Computed values

potassium thallium sulfide (KTlS) (#156) | PBEsol | largest normal-mode wavenumber at the simulation cell's Brillouin-zone center: 225.7 cm⁻¹
K2Ca2IBr5 (Amm2) | HSE06 | largest normal-mode wavenumber at the simulation cell's Brillouin-zone center: 207.8 cm⁻¹ | KCaBr₃–KCaI₃ mixing energy (Cmcm endmembers as reference): 8.061 meV/atom
La₄Au₂Zn₃Ag₃ intermetallic (#42) | MACE-MPA-0 (machine-learned potential) | largest normal-mode wavenumber at the simulation cell's Brillouin-zone center: 141.4 cm⁻¹
CuBO2 (C2/c) | r2SCAN+D3(BJ) | largest normal-mode wavenumber at the simulation cell's Brillouin-zone center: 1256 cm⁻¹
Sn3SiS4Te4 (P1) | rVV10 | largest normal-mode wavenumber at the simulation cell's Brillouin-zone center: 479.6 cm⁻¹ | SiSTe–SnSTe mixing energy (P21/c endmembers as reference): 0.028 meV/atom
gallium sulfide (Ga₂S₅) (#12) | r2SCAN+D3(BJ) | largest normal-mode wavenumber at the simulation cell's Brillouin-zone center: 421.1 cm⁻¹
Ca4 Li2 N1 P1 Se2 (#139) | MACE-MPA-0 (machine-learned potential) | largest normal-mode wavenumber at the simulation cell's Brillouin-zone center: 640.1 cm⁻¹
Ga3 Hf1 Ir3 Mg3 Ti2 (#44) | HSE06 | largest normal-mode wavenumber at the simulation cell's Brillouin-zone center: 375.0 cm⁻¹ | MgTiIrGa–MgHfIrGa mixing energy (F4̄3m endmembers as reference): 1.406 meV/atom
ruthenium tungsten oxide (RuWO₄) (#109) | r2SCAN | largest normal-mode wavenumber at the simulation cell's Brillouin-zone center: 875.4 cm⁻¹
CoCu3 (C2/m) | MACE-MPA-0 (machine-learned potential) | largest normal-mode wavenumber at the simulation cell's Brillouin-zone center: 244.9 cm⁻¹
Fe1 O7 P2 Zn1 (#1) | r2SCAN | largest normal-mode wavenumber at the simulation cell's Brillouin-zone center: 1116 cm⁻¹ | maximum site-projected spin moment: 3.477 μ_B
La1 P1 Sr1 Te1 (#160) | r2SCAN | largest normal-mode wavenumber at the simulation cell's Brillouin-zone center: 240.1 cm⁻¹
cadmium phosphide (CdP₂) (#98) | r2SCAN | largest normal-mode wavenumber at the simulation cell's Brillouin-zone center: 445.8 cm⁻¹
In2 P1 Sb1 (#8) | r2SCAN | largest normal-mode wavenumber at the simulation cell's Brillouin-zone center: 298.8 cm⁻¹ | InSb–InP mixing energy (P63mc endmembers as reference): 54.04 meV/atom
I1 Sb1 Te1 (#11) | rVV10 | largest normal-mode wavenumber at the simulation cell's Brillouin-zone center: 162.9 cm⁻¹
Ge1 O2 Sn1 (#99) | r2SCAN+rVV10 | largest normal-mode wavenumber at the simulation cell's Brillouin-zone center: 568.6 cm⁻¹